DFT results

Compound	Space group	System	Method	Remark	Result
TaP	I4_1md	unsupported 0.43-nm-thick nanosheet with (112) faces, made, [1-10] transport at 300 K, 4 atomic planes, top and bottom surfaces differ, upper one terminated by Ta	RPBE on rescaled r2SCAN geometries	not checked against measurements; very sensitive to the Fermi level	ballistic conductance per unit width at E − EF = -0.2 eV 2.95 G₀/nm; ballistic conductance per unit width at E − EF = -0.1 eV 1.36 G₀/nm; ballistic conductance per unit width at E − EF = +0.1 eV 1.04 G₀/nm; ballistic conductance per unit width at E − EF = +0.2 eV 1.83 G₀/nm
HfO2	Pca2_1	H–F defect pair (H_i–F_O), charge 0, at a 3-fold site of O, C1 symmetry, local vibrational mode: the 3rd highest of 3	HSE06 at r2SCAN's lattice	-	ν_harm 1098 1/cm
5-atom Ag cluster on bare Ta-terminated θ-TaN(0001)	-	putative global minimum, unreacted with the surface	RPBE	the same calculation in r2SCAN+rVV10 missed its lab check	Eb = [n E_adatom/slab − E_cluster/slab − (n − 1) E_slab]/n -0.06 eV; energy required to detach a single atom from the cluster onto the bare surface as an isolated adatom -0.09 eV; excess energy per atom relative to the bulk metal -0.52 eV; average binding energy per atom of the supported cluster, free-atom reference (positive = bound) 2.53 eV; splitting energy into 3-atom + 2-atom adsorbed clusters -0.11 eV
amorphous InZnO_x (In/Zn = 1/3)	-	O atom (neighbours Zn at 1.88 Å (which has 4 O), Zn at 2.07 Å (5 O), Zn at 2.14 Å (4 O), In at 2.22 Å (5 O)), quenched, defect-free, sample ID 1, 1 eV broadening applied, energy calibrant: measured ZnO peak	r2SCAN with a full core hole	such values missed their lab check; a learned potential made the glass	O K-edge onset energy (σ = 0.25 Mb) 531.30 eV; E_centroid (O K-edge XAS, 528–548 eV) 538.39 eV; O K-edge XANES peak energy (peak 1 of 2) 533.5 eV; O K-edge XAS peak position (peak 2 of 2) 541.0 eV
Σ51(117)[1-10] symmetric tilt GB in fcc Ag	-	-	r²SCAN	not checked against measurements	ideal work of separation referenced to relaxed pristine surfaces 1.69 J m⁻²; perfect-crystal cleavage energy for the planes of the boundary 2.13 J m⁻²
Ti filling a single Ni vacancy 4.4 Å beneath the δ-Ni2Si(100) surface with Ni termination	-	shortest axis b, longest axis c	BEEF-vdW on rescaled rev-vdW-DF2 geometries	the same calculation in rev-vdW-DF2 missed its lab check on pure metals; the clean slab may be magnetic	ΔE for host + Ti(s) → host with Ti replacing one Ni + Ni(s, ferromagnetic) 0.15 eV
copper–silver neutral-atom pair in isolation	-	lowest electronic state found, relative to the separated-atom limit	scalar-relativistic r2SCAN	not checked against measurements	energy relative to the separated atoms at R = 1.3 Å 36.09 eV; energy relative to the separated atoms at R = 1.4 Å 22.12 eV; energy relative to the separated atoms at R = 1.5 Å 13.14 eV; energy relative to the separated atoms at R = 1.6 Å 7.369 eV; energy relative to the separated atoms at R = 1.8 Å 1.313 eV; energy relative to the separated atoms at R = 2 Å -1.058 eV
clean (100) surface of TiN	-	full inhibitor layer of dichlorodimethylsilane (bound by SiMe2Cl2 → SiC2H6Cl* + Cl*), in-plane cell area 1.78 nm², areal density of 1.7 molecules/nm²	optB88-vdW//r2SCAN+rVV10	r2SCAN+rVV10 missed its lab check on layers' densities and losses; its electronic state is in doubt	mean ΔEr per molecule -1.61 eV; reaction energy for refilling the vacancy left by the most weakly bound molecule -1.61 eV
La-doped polar orthorhombic HfO2 (Pca2₁) with La on 12.5% of cation sites and charge-compensating vacancies on 3.12% of O sites	-	zero stress, one Hf28La4O62 special quasirandom structure (SQS)	r2SCAN+rVV10	-	Born effective charge Z* of La (average) 4.24 e; Born effective charge Z* of Hf (average) 5.16 e; Born effective charge Z* of O (average) -2.60 e
magnesium- and hafnium-codoped wurtzite Al0.67Sc0.33N, with 8.33% and 8.33% of cation sites occupied, respectively	-	zero stress, one Al24Sc16Hf4Mg4N48 special quasirandom structure (SQS)	HSE	-	ε⊥(0) relative to c at fixed strain 9.60; c-axis static dielectric constant, strain-clamped 15.60
oxidation of the Si–Si bond in the silicon cluster model SiH2(OH)-SiH2SiH3 by HO2⁻ in aqueous solution	-	explicit solvation by 3 extra waters, 1 molar etchant, oxidation in more than one elementary step	ωB97M-V/SMD//B3LYP-D4	this method missed its lab check	contribution of the gas-phase electronic energy to Δ‡G at T = 25 °C 27.2 kJ mol⁻¹; ΔΔG‡_solv (continuum model, 25 °C) -1.5 kJ mol⁻¹; zero-point correction to the Gibbs free energy barrier at 25 °C -2.1 kJ mol⁻¹; thermal enthalpy contribution to ΔG‡ at 25 °C -1.0 kJ mol⁻¹; entropic barrier −TΔS‡ at 25 °C 1.1 kJ mol⁻¹
amorphous InGaZnO4 cooled from the melt at 270 K/ps	-	Zn atom (bonded to 4 O and 1 H; to 4 O without the defect; 1.99 Å from the defect) at interstitial H (charge -1; as H on metal; nearest metals In at 1.8 Å, Zn at 2.0 Å, Zn at 2.5 Å, Ga at 3.2 Å and Zn at 3.2 Å)	LAK on r2SCAN geometries	such values missed their lab check; a learned potential made the glass; usually not the lowest form at this charge; includes a lasting rearrangement of the glass	zinc-67 quadrupolar coupling C_Q 27.6 MHz
Cu_6 on low-temperature (α) cristobalite SiO2(101), 4.9 F·nm⁻²	-	putative global minimum, unreacted with the surface	GGA-PBEsol	the same calculation in r2SCAN+rVV10 missed its lab check; the program warned about an electronic state	energy required to detach a single atom from the cluster onto the bare surface as an isolated adatom 3.06 eV
ion-pair production in the gas phase (e + CF3CH2I → CF3CHI⁺ + H⁻ + e)	-	parent molecule: 1,1,1-trifluoro-2-iodoethane	ωB97M-V//ωB97X-D3(BJ)	not checked against measurements	minimum energy thermochemically required for the reaction at 0 K 12.39 eV
otherwise H-passivated (110) surface of Ge	-	band of the rock of SiH2 bonded to C and Ge (mixed with the rock of CH3 bonded to Si; one mode per cell) at the reacting site after the step SiH3CH3(g) → SiH2CH3* + H* (at two bonded surface atoms (bare Ge and bare Ge)), cell area 1.4 nm²	GGA-PBEsol	the product may have lower forms	ν̃_harm 418 1/cm
aqueous cleavage of the Si-O bond of SiF2-O in the ring SiF2O(SiH2O)2 (a cluster model of strained SiO2) by F⁻	-	3 additional explicit water molecules, 1 M etchant, associative mechanism	ωB97M-V/SMD//B3LYP-D4	this method missed its lab check; the change with temperature is unreliable	Gibbs free energy of activation ΔG‡ at 80 °C for the greatest climb from the reactants or any previously reached minimum 42.7 kJ mol⁻¹; log10(k_Eyring/s⁻¹) per bond at 80 °C with 1 mol/L etchant 6.5